## Gd2SnI2 in P-3m1, no. 164
r2SCAN+rVV10 results
density: 6.34 g/cm³
energy above competing phases: -19 meV/atom
cohesive energy: 4.27 eV/atom

## orthorhombic samarium cobaltite
r2SCAN results
density: 8.09 g/cm³
energy above competing phases: -37 meV/atom
lab value: density = 8.04 g/cm³ (perovskite, from unit-cell volume)

## MnNi6Al in Fm-3m, no. 225
r2SCAN results
density: 8.16 g/cm³
energy above competing phases: 16 meV/atom
cohesive energy: 4.64 eV/atom
states at Fermi level: 0.54 per eV per atom

## Y5Ni2Pb in I4/mcm, no. 140
r2SCAN results
density: 6.40 g/cm³
cohesive energy: 4.50 eV/atom

## LaTi2Rh2 in P4/nmm
r2SCAN results
density: 7.57 g/cm³
energy above competing phases: 64 meV/atom
cohesive energy: 5.50 eV/atom
states at Fermi level: 0.70 per eV per atom

## stannous fluoride in Fm-3m, no. 225
r2SCAN results
density: 5.27 g/cm³
energy above competing phases: 143 meV/atom
cohesive energy: 3.93 eV/atom
lab value: SnF2 (C2/c): cohesive energy = 3.81 eV per atom (heats of formation); SnF2 (monoclinic, C2/c): density = 4.85 g/cm³

## Cs2BeGeO4 in F-43m, no. 216
r2SCAN results
density: 5.46 g/cm³
cohesive energy: 4.62 eV/atom

## Tl2SnO3 in C2/m, no. 12
vdW-DF-cx results
density: 8.29 g/cm³
energy above competing phases: 183 meV/atom

## LuNiC2 in Amm2, no. 38
r2SCAN+rVV10 results
density: 9.46 g/cm³
energy above competing phases: -52 meV/atom
cohesive energy: 6.67 eV/atom
states at Fermi level: 0.22 per eV per atom

## Cs3MgH5 in P4/mmm
r2SCAN results
density: 3.53 g/cm³
energy above competing phases: 14 meV/atom
cohesive energy: 2.02 eV/atom

## elpasolite Cs2NaYBr6 in Fm-3m, no. 225
r2SCAN results
density: 3.91 g/cm³
energy above competing phases: -15 meV/atom
cohesive energy: 3.56 eV/atom
lab value: Cs2NaYBr6 (Fm-3m): density = 3.9 g/cm³ (Ce-doped)

## bismuth sulfochloride in P2_1/m, no. 11
r2SCAN+rVV10 results
density: 5.83 g/cm³
energy above competing phases: 34 meV/atom
cohesive energy: 3.11 eV/atom
lab value: BiSCl (Pnma): density = 6.04 g/cm³ (298 K, X-ray)

## ReIrPt2 in P63/mmc
r2SCAN results
density: 21.56 g/cm³
energy above competing phases: 181 meV/atom
cohesive energy: 6.49 eV/atom
states at Fermi level: 1.03 per eV per atom

## CuGa2AsS2 in I-4m2, no. 119
r2SCAN results
density: 4.74 g/cm³
energy above competing phases: 39 meV/atom
cohesive energy: 3.65 eV/atom

## MgBe2N2 in Pnma, no. 62
r2SCAN+rVV10 results
density: 3.08 g/cm³
energy above competing phases: 175 meV/atom
cohesive energy: 4.92 eV/atom

## Zr2Nb2Tl2C3 in P-3m1, no. 164
r2SCAN+rVV10 results
density: 9.44 g/cm³
energy above competing phases: 90 meV/atom
cohesive energy: 6.53 eV/atom
states at Fermi level: 0.39 per eV per atom

## Ba2SiSe4 in P2_1/m, no. 11
r2SCAN results
density: 4.76 g/cm³
energy above competing phases: -81 meV/atom
cohesive energy: 4.40 eV/atom
lab value: density = 4.9 g/cm³ (monoclinic, calculated from X-ray cell)

## TlGaF6 in R-3, no. 148
r2SCAN results
density: 6.05 g/cm³
energy above competing phases: 14 meV/atom
cohesive energy: 3.71 eV/atom

## Mo2MnB4 in Immm, no. 71, no spin
r2SCAN results
density: 7.58 g/cm³
cohesive energy: 5.87 eV/atom
states at Fermi level: 0.624 per eV per atom

## Na2CdS2 in P-3m1, no. 164
r2SCAN results
density: 3.48 g/cm³
energy above competing phases: 129 meV/atom
cohesive energy: 2.81 eV/atom

## niobium dioxide bromide in Ama2, no. 40
r2SCAN results
density: 4.71 g/cm³
energy above competing phases: -9 meV/atom
cohesive energy: 5.71 eV/atom

## tetragonal BaO2 in I4/mmm
r2SCAN results
density: 5.65 g/cm³
cohesive energy: 4.66 eV/atom
lab value: density = 5.43 g/cm³ (tetragonal)

## BaPd2Ga2 in C2/c, no. 15
r2SCAN results
density: 7.23 g/cm³
energy above competing phases: 20 meV/atom
cohesive energy: 3.90 eV/atom
states at Fermi level: 0.39 per eV per atom

## BaPd4Cd in Cmmm, no. 65
r2SCAN results
density: 9.22 g/cm³
energy above competing phases: 1 meV/atom
cohesive energy: 3.76 eV/atom
states at Fermi level: 0.44 per eV per atom

## Na3TbCl6 in R-3
r2SCAN results
density: 2.72 g/cm³
energy above competing phases: 3 meV/atom

## BaPbTi2O6 in Pmm2, no. 25
r2SCAN results
density: 6.86 g/cm³
energy above competing phases: 5 meV/atom
cohesive energy: 6.08 eV/atom

## SmMgAu2 in Fm-3m
r2SCAN results
density: 11.09 g/cm³
states at Fermi level: 0.61 per eV per atom

## Tl2MgO2Cl4 in C2/m, no. 12
r2SCAN+rVV10 results
density: 5.46 g/cm³
cohesive energy: 3.31 eV/atom

## Hf2Ir in I4/mcm, no. 140
r2SCAN results
density: 15.33 g/cm³
cohesive energy: 7.37 eV/atom
states at Fermi level: 0.86 per eV per atom

## LiBa2CaH7 in P1, no. 1
r2SCAN results
density: 3.07 g/cm³
cohesive energy: 2.70 eV/atom

## TlAsO2 in Cc, no. 9
r2SCAN+rVV10 results
density: 6.95 g/cm³
cohesive energy: 3.90 eV/atom

## Th3O2N2F2 in P-3m1, no. 164
vdW-DF3-opt2 results
density: 9.39 g/cm³
energy above competing phases: 116 meV/atom